DFT results

With HSE06, we obtain for Mg on C's site next to O on C's site in C in Fd-3m (charge +2, spin 1, about C3v symmetry, nucleus: C with 4 C at 1.48 to 1.55 Å, 1.48 Å from the atom with the most spin, mean of 3 alike) an isotropic ¹³C hyperfine coupling constant of -7.71 MHz, an axial component b of the carbon-13 hyperfine tensor (A∥ = a + 2b) of 1.06 MHz, a Voronoi spin population of the atom of 0.002 electrons, a s-projected spin magnetization within the atom's PAW sphere of -0.002 electrons and a p-orbital spin population in the atom's PAW sphere of -0.003 electrons.

Calculations on antisite C on the Si sublattice paired with antisite Si on the C sublattice in 4H-silicon carbide in P63mc, no. 186 (4H polytype, charge +1, spin 1/2, on the hexagonal site of C and the quasi-cubic site of Si, about Cs symmetry, nucleus: C with 3 C at 1.64 to 1.65 Å and 1 Si at 1.84 Å, part of the defect, 1.84 Å from the atom with the most spin) with PBEsol on HSE06 geometries yield an isotropic ¹³C hyperfine coupling constant of -4.06 MHz, an axial component b of the carbon-13 hyperfine tensor (A∥ = a + 2b) of 0.75 MHz and a Voronoi spin population of the atom of 0.003 electrons.